## β-Ga2O3, zinc atom occupying a gallium lattice site neighboring hydrogen in an interstitial position (Zn_Ga–H_i), charge +1, spin 1/2, on the Ga site with 4 O at a mean 1.84 Å, about C1 symmetry, nucleus: Ga with 6 O at 1.92 to 2.06 Å, 2.04 Å from the atom with the most spin
DD-PBE0 on HSE06 geometries results
remark: the isotropic part lacks core polarization
isotropic ⁶⁹Ga hyperfine coupling a: -46.1 MHz
axial ⁶⁹Ga hyperfine coupling b (A∥ = a + 2b): -0.18 MHz

## wurtzite GaN [P6_3mc, hexagonal], iron atom occupying a gallium lattice site neighboring a phosphorus atom occupying a nitrogen lattice site (Fe_Ga–P_N), charge 0, spin 5/2, about C3v symmetry, nucleus: Ga with 4 N at 1.93 to 1.96 Å, 2.94 Å from the atom with the most spin, mean of 3 alike
DD-PBE0 on HSE06 geometries results
remark: the isotropic part lacks core polarization
isotropic ⁶⁹Ga hyperfine coupling a: 7.12 MHz
axial ⁶⁹Ga hyperfine coupling b (A∥ = a + 2b): 0.92 MHz

## zincblende GaAs [F-43m, cubic], titanium in an interstitial position (Ti_i), charge +1, spin 3/2, about Td symmetry, nucleus: Ga with 4 As at 2.39 to 2.53 Å and 1 Ti at 2.63 Å, 2.63 Å from the atom with the most spin, mean of 4 alike
hybrid DFT (HSE06) results
remark: the isotropic part lacks core polarization
isotropic ⁶⁹Ga hyperfine coupling a: -2.21 MHz
axial ⁶⁹Ga hyperfine coupling b (A∥ = a + 2b): 4.60 MHz